{"compound": "α-LiH2N", "space_group": "I-4, no. 82", "system": "P = 4 GPa", "method": "GLLB-SC", "hole conductivity effective mass (directional harmonic mean) [m_0]": 3.357}
{"compound": "h-BN", "space_group": "P63/mmc", "method": "r2SCAN meta-GGA", "remark": "doubtful", "hole conductivity effective mass (directional harmonic mean) [m_0]": 0.977}
{"compound": "ordered In0.5Ga0.5N", "space_group": "Cm, no. 8", "system": "ε = +1.6% along [100], all other strain components zero", "method": "DFT (PBE)", "remark": "doubtful: the gap is so narrow that the bands may be inverted", "hole conductivity effective mass (directional harmonic mean) [m_0]": 0.113}
{"compound": "Tl3AsS3", "space_group": "R3m", "system": "+2% biaxial strain in the (11-20) plane, other dimensions held", "method": "DFT-LDA", "hole conductivity effective mass (directional harmonic mean) [m_0]": 0.396}
{"compound": "lanthanum oxyselenide", "space_group": "P-3m1, no. 164", "system": "ε = +2% along [0001], all other strain components zero", "method": "DFT (PBEsol)", "hole conductivity effective mass (directional harmonic mean) [m_0]": 0.906, "E(ε) − E(0) [meV per atom]": 3.994, "axial stress under uniaxial loading (tensile positive) [GPa]": 3.187}
{"compound": "Cd3Na2Te4", "space_group": "P-43m, no. 215", "method": "PBE+D3(BJ)", "hole conductivity effective mass (directional harmonic mean) [m_0]": 0.271}
{"compound": "SnSi2O6", "space_group": "C222, no. 21", "system": "biaxial ε_∥ = +1.5%, (100) plane", "method": "DFT (PBE)", "hole conductivity effective mass (directional harmonic mean) [m_0]": 2.076, "E(ε) − E(0) [meV per atom]": 2.431, "mean in-plane stress σ_∥ (positive = tensile) [GPa]": 1.757}
{"compound": "NbSe2Br2", "space_group": "C2/m, no. 12", "system": "biaxial ε_∥ = +1.2%, (001) plane", "method": "PBE+D3(BJ)", "remark": "doubtful", "hole conductivity effective mass (directional harmonic mean) [m_0]": 1.583}